Crystal	Symmetry	Method	Result
rhombohedral Al7Mg2Ca3	R-3m	r²SCAN	electrons per atom (filled shells, Al 3p) 2.7; band centre from the Fermi level (filled shells, Al 3p) -2.89 eV
Ruddlesden-Popper Al2Gd2SrO7	-	r²SCAN	electrons per atom (filled shells, Gd 5d) 1.2; band centre from the valence band top (filled shells, Gd 5d) -2.46 eV; electrons per atom (filled shells, Gd 4f) 7.1; band centre from the valence band top (filled shells, Gd 4f) -2.51 eV; electrons per atom (filled shells, Al 3p) 0.7; band centre from the valence band top (filled shells, Al 3p) -3.82 eV
YCoSb2	P4/nmm	r²SCAN	electrons per atom (filled shells, Sb 5p) 3.5; band centre from the Fermi level (filled shells, Sb 5p) -3.44 eV
Sm2PdGa12	P4/nbm	r²SCAN	electrons per atom (filled shells, Ga 4p) 2.1; band centre from the Fermi level (filled shells, Ga 4p) -3.80 eV
triclinic SnMnLaSrO6	P1	r²SCAN+U	electrons per atom (filled shells, Sn 5s) 0.6; band centre from the valence band top (filled shells, Sn 5s) -7.70 eV; electrons per atom (filled shells, Sn 5p) 0.9; band centre from the valence band top (filled shells, Sn 5p) -5.04 eV; electrons per atom (filled shells, O 2p) 5.1; band centre from the valence band top (filled shells, O 2p) -3.18 eV
monoclinic Sn4Ni2Y3	C2/m	r²SCAN	electrons per atom (filled shells, Y 4d) 2.1; band centre from the Fermi level (filled shells, Y 4d) -2.14 eV; electrons per atom (filled shells, Ni 3d) 8.9; band centre from the Fermi level (filled shells, Ni 3d) -1.60 eV; electrons per atom (filled shells, Sn 5s) 1.4; band centre from the Fermi level (filled shells, Sn 5s) -7.79 eV
orthorhombic Al3Ga5Sr2	Ibam	r²SCAN	electrons per atom (filled shells, Ga 4s) 1.1; band centre from the Fermi level (filled shells, Ga 4s) -6.66 eV; electrons per atom (filled shells, Ga 4p) 2.4; band centre from the Fermi level (filled shells, Ga 4p) -3.25 eV; electrons per atom (filled shells, Al 3p) 2.2; band centre from the Fermi level (filled shells, Al 3p) -3.52 eV
α-manganese oxyhydroxide	-	r²SCAN+U	electrons per atom (filled shells, Mn 3d) 4.9; band centre from the valence band top (filled shells, Mn 3d) -3.60 eV; electrons per atom (filled shells, O 2p) 5.1; band centre from the valence band top (filled shells, O 2p) -3.88 eV; electrons per atom (filled shells, H 1s) 0.3; band centre from the valence band top (filled shells, H 1s) -7.25 eV
NaPbYO3	P21/m	r²SCAN+rVV10	electrons per atom (filled shells, Pb 6s) 1.7; band centre from the valence band top (filled shells, Pb 6s) -5.73 eV; electrons per atom (filled shells, Pb 6p) 1.2; band centre from the valence band top (filled shells, Pb 6p) -2.69 eV; electrons per atom (filled shells, Y 4d) 1.2; band centre from the valence band top (filled shells, Y 4d) -2.39 eV
tetragonal Ga4Pt3PdCa2	P-4m2	r²SCAN	electrons per atom (filled shells, Pd 4d) 9.3; band centre from the Fermi level (filled shells, Pd 4d) -3.55 eV; electrons per atom (filled shells, Pt 5d) 9.1; band centre from the Fermi level (filled shells, Pt 5d) -3.72 eV; electrons per atom (filled shells, Ga 4s) 1.3; band centre from the Fermi level (filled shells, Ga 4s) -6.83 eV
tetragonal Co2YGeSi	I4mm	r²SCAN	electrons per atom (filled shells, Y 4d) 2.2; band centre from the Fermi level (filled shells, Y 4d) -3.03 eV; electrons per atom (filled shells, Co 3d) 8.0; band centre from the Fermi level (filled shells, Co 3d) -2.06 eV; electrons per atom (filled shells, Ge 4s) 1.3; band centre from the Fermi level (filled shells, Ge 4s) -9.57 eV
rhombohedral SrFeSnP3O12	R-3	r²SCAN+U	electrons per atom (filled shells, P 3p) 1.0; band centre from the valence band top (filled shells, P 3p) -4.96 eV; electrons per atom (filled shells, O 2p) 5.1; band centre from the valence band top (filled shells, O 2p) -2.73 eV
tetragonal In6Pt4La	I-42m	r²SCAN	electrons per atom (filled shells, La 5d) 2.0; band centre from the Fermi level (filled shells, La 5d) -2.76 eV; electrons per atom (filled shells, La 4f) 0.2; band centre from the Fermi level (filled shells, La 4f) -1.83 eV; electrons per atom (filled shells, Pt 5d) 9.0; band centre from the Fermi level (filled shells, Pt 5d) -3.55 eV
orthorhombic Pt2Rh3Nb3	Pmmm	r²SCAN	electrons per atom (filled shells, Nb 4d) 4.1; band centre from the Fermi level (filled shells, Nb 4d) -2.87 eV; electrons per atom (filled shells, Rh 4d) 8.2; band centre from the Fermi level (filled shells, Rh 4d) -3.07 eV; electrons per atom (filled shells, Pt 5d) 8.8; band centre from the Fermi level (filled shells, Pt 5d) -4.28 eV
KAgSeCl6	P312	r²SCAN+rVV10	electrons per atom (filled shells, K 3p) 6.0; band centre from the valence band top (filled shells, K 3p) -12.37 eV; electrons per atom (filled shells, Ag 4d) 9.9; band centre from the valence band top (filled shells, Ag 4d) -1.53 eV; electrons per atom (filled shells, Se 4p) 2.9; electrons per atom (filled shells, Cl 3p) 5.4
Ca2Pt4CuSb3	P-4m2	r²SCAN	electrons per atom (filled shells, Sb 5p) 3.7; band centre from the Fermi level (filled shells, Sb 5p) -4.14 eV
RbTi2Br8	P-1	r²SCAN+U+rVV10	electrons per atom (filled shells, Rb 4p) 6.0; band centre from the Fermi level (filled shells, Rb 4p) -11.50 eV; electrons per atom (filled shells, Ti 3d) 2.5; band centre from the Fermi level (filled shells, Ti 3d) -3.38 eV; electrons per atom (filled shells, Br 4p) 5.4; band centre from the Fermi level (filled shells, Br 4p) -3.44 eV
rhombohedral SnGe4Te4Se	R3m	r²SCAN+rVV10	electrons per atom (filled shells, Te 5s) 1.8; band centre from the valence band top (filled shells, Te 5s) -11.58 eV; electrons per atom (filled shells, Te 5p) 4.1; band centre from the valence band top (filled shells, Te 5p) -3.22 eV; electrons per atom (filled shells, Se 4p) 4.4; band centre from the valence band top (filled shells, Se 4p) -3.47 eV
orthorhombic Nb4Ge2C	Pbam	r²SCAN	electrons per atom (filled shells, C 2p) 3.1; band centre from the Fermi level (filled shells, C 2p) -4.38 eV
orthorhombic ZrAg2CaF8	Pmmm	r²SCAN	electrons per atom (filled shells, Ag 4d) 10; band centre from the valence band top (filled shells, Ag 4d) -0.63 eV; electrons per atom (filled shells, Zr 4d) 1.4; band centre from the valence band top (filled shells, Zr 4d) -5.78 eV; electrons per atom (filled shells, F 2p) 5.7; band centre from the valence band top (filled shells, F 2p) -4.16 eV
rhombohedral Sr3Sc2Se6O18	R-3c	r²SCAN	electrons per atom (filled shells, Sc 3d) 1.1; band centre from the valence band top (filled shells, Sc 3d) -3.22 eV; electrons per atom (filled shells, Se 4p) 2.1; band centre from the valence band top (filled shells, Se 4p) -4.71 eV; electrons per atom (filled shells, O 2p) 4.9; band centre from the valence band top (filled shells, O 2p) -2.48 eV
cubic SnV6As	Pm-3	r²SCAN	electrons per atom (filled shells, V 3d) 4.1; band centre from the Fermi level (filled shells, V 3d) -1.39 eV; electrons per atom (filled shells, Sn 5s) 1.3; band centre from the Fermi level (filled shells, Sn 5s) -8.74 eV; electrons per atom (filled shells, Sn 5p) 3.2; band centre from the Fermi level (filled shells, Sn 5p) -3.43 eV
orthorhombic InScMgSe3	Cmcm	r²SCAN+rVV10	electrons per atom (filled shells, Sc 3d) 1.6; electrons per atom (filled shells, In 5s) 1.9; band centre from the valence band top (filled shells, In 5s) -3.15 eV; electrons per atom (filled shells, In 5p) 1.0; electrons per atom (filled shells, Se 4p) 4.9; band centre from the valence band top (filled shells, Se 4p) -2.42 eV
tetragonal CoZn3Ca8Si8O28	P-4	r²SCAN+U	electrons per atom (filled shells, O 2p) 5.2; band centre from the valence band top (filled shells, O 2p) -3.52 eV
tetragonal RhRuZrSc	P4mm	r²SCAN	electrons per atom (filled shells, Sc 3d) 1.7; band centre from the Fermi level (filled shells, Sc 3d) -2.54 eV; electrons per atom (filled shells, Zr 4d) 2.9; band centre from the Fermi level (filled shells, Zr 4d) -3.05 eV; electrons per atom (filled shells, Ru 4d) 7.4; band centre from the Fermi level (filled shells, Ru 4d) -2.56 eV
rhombohedral Fe3Cm(BO3)4	R32	r²SCAN+U	electrons per atom (filled shells, B 2p) 1.0; band centre from the valence band top (filled shells, B 2p) -4.83 eV; electrons per atom (filled shells, O 2p) 5.0; band centre from the valence band top (filled shells, O 2p) -3.21 eV
C4H12O6P2	P-1	r²SCAN+rVV10	electrons per atom (filled shells, O 2p) 5.0; band centre from the valence band top (filled shells, O 2p) -2.79 eV
tetragonal InPt5P	P4/mmm	r²SCAN	electrons per atom (filled shells, Pt 5d) 9.0; band centre from the Fermi level (filled shells, Pt 5d) -3.65 eV; electrons per atom (filled shells, In 5s) 1.1; band centre from the Fermi level (filled shells, In 5s) -7.01 eV; electrons per atom (filled shells, In 5p) 2.1; band centre from the Fermi level (filled shells, In 5p) -4.92 eV
triclinic Al2Ga5Ag	P1	r²SCAN	electrons per atom (filled shells, Al 3p) 1.9; band centre from the Fermi level (filled shells, Al 3p) -4.46 eV
LaCuAl	P-62m	r²SCAN	electrons per atom (filled shells, La 5d) 2.4; band centre from the Fermi level (filled shells, La 5d) -2.17 eV; electrons per atom (filled shells, La 4f) 0.2; band centre from the Fermi level (filled shells, La 4f) -1.56 eV; electrons per atom (filled shells, Cu 3d) 9.6; band centre from the Fermi level (filled shells, Cu 3d) -3.45 eV
Rb3ZnNi2F9	P-3m1	r²SCAN+U	electrons per atom (filled shells, F 2p) 5.8; band centre from the valence band top (filled shells, F 2p) -2.11 eV
cubic Fe4VTi	F-43m	r²SCAN	electrons per atom (filled shells, Ti 3d) 2.9; band centre from the Fermi level (filled shells, Ti 3d) -2.12 eV; electrons per atom (filled shells, V 3d) 3.8; band centre from the Fermi level (filled shells, V 3d) -2.18 eV; electrons per atom (filled shells, Fe 3d) 6.8; band centre from the Fermi level (filled shells, Fe 3d) -2.70 eV